DFT results

## tetragonal Ir$_4$Zn$_3$Ga (space group I4/mmm)
r2SCAN meta-GGA results
G-modulus: 105 GPa
Young's modulus (Y): 276 GPa
Poisson ratio: 0.31
theoretical density: 15.8 g/cm^3
bulk modulus of elasticity: 237 GPa
universal anisotropy factor A$_U$: 0.24

## tetragonal LaIr$_2$Si (space group I4$_1$/amd)
r2SCAN meta-GGA results
G-modulus: 69.6 GPa
Young's modulus (Y): 184 GPa
Poisson ratio: 0.32
theoretical density: 12.1 g/cm^3
bulk modulus of elasticity: 170 GPa
universal anisotropy factor A$_U$: 0.14

## monoclinic MgV$_4$O$_8$ (space group C2)
r2SCAN+U results
G-modulus: 59.9 GPa
Young's modulus (Y): 156 GPa
Poisson ratio: 0.30
theoretical density: 4.06 g/cm^3
bulk modulus of elasticity: 131 GPa
universal anisotropy factor A$_U$: 0.49

## tetragonal Sr$_2$Cu$_6$P$_5$ (space group I4/mmm)
r2SCAN meta-GGA results
G-modulus: 56.5 GPa
Young's modulus (Y): 142 GPa
Poisson ratio: 0.26
theoretical density: 5.75 g/cm^3
bulk modulus of elasticity: 99.1 GPa
universal anisotropy factor A$_U$: 0.20

## tetragonal TiNbMnRu (space group P4mm)
r2SCAN meta-GGA results
G-modulus: 107 GPa
Young's modulus (Y): 278 GPa
Poisson ratio: 0.30
theoretical density: 8.58 g/cm^3
bulk modulus of elasticity: 227 GPa
universal anisotropy factor A$_U$: 0.60

## monoclinic Li$_2$CuO$_2$ (space group C2/m)
r2SCAN meta-GGA results
G-modulus: 54.0 GPa
Young's modulus (Y): 137 GPa
Poisson ratio: 0.27
theoretical density: 3.98 g/cm^3
bulk modulus of elasticity: 88.1 GPa
universal anisotropy factor A$_U$: 1.8
expt.: Li2CuO2 (Immm): density = 3.68 g/cm³ (single crystal, X-ray diffraction)

## monoclinic AgCuS$_6$ (space group C2/m)
r2SCAN+rVV10 results
G-modulus: 12.1 GPa
Young's modulus (Y): 31.3 GPa
Poisson ratio: 0.29
theoretical density: 3.61 g/cm^3
bulk modulus of elasticity: 23.1 GPa
universal anisotropy factor A$_U$: 3.3

## Sc5RhPt4 (space group P4/mmm)
r2SCAN meta-GGA results
G-modulus: 43.4 GPa
Young's modulus (Y): 119 GPa
Poisson ratio: 0.37
theoretical density: 10.5 g/cm^3
bulk modulus of elasticity: 151 GPa
universal anisotropy factor A$_U$: 0.57

## tetragonal Al$_2$TeS$_4$ (space group I4/m)
r2SCAN meta-GGA results
G-modulus: 23.2 GPa
Young's modulus (Y): 51.9 GPa
Poisson ratio: 0.12
theoretical density: 3.07 g/cm^3
bulk modulus of elasticity: 19.5 GPa
universal anisotropy factor A$_U$: 1.0

## CaLaRhPd (space group Amm2)
r2SCAN meta-GGA results
G-modulus: 24.3 GPa
Young's modulus (Y): 64.9 GPa
Poisson ratio: 0.34
theoretical density: 6.88 g/cm^3
bulk modulus of elasticity: 66.6 GPa
universal anisotropy factor A$_U$: 0.20

## Gd3MnAlS7 (space group P63)
r2SCAN meta-GGA results
G-modulus: 36.6 GPa
Young's modulus (Y): 91.9 GPa
Poisson ratio: 0.26
theoretical density: 5.09 g/cm^3
bulk modulus of elasticity: 62.9 GPa
universal anisotropy factor A$_U$: 0.17

## orthorhombic CHKN$_2$ (space group P2$_1$2$_1$2$_1$)
r2SCAN+rVV10 results
G-modulus: 5.8 GPa
Young's modulus (Y): 16.2 GPa
Poisson ratio: 0.40
theoretical density: 1.91 g/cm^3
bulk modulus of elasticity: 28.1 GPa
universal anisotropy factor A$_U$: 4.5